First-principles data

O5Sr6 (P-1)
functional: r2SCAN+rVV10
shear modulus: 48 GPa
Young's modulus: 118 GPa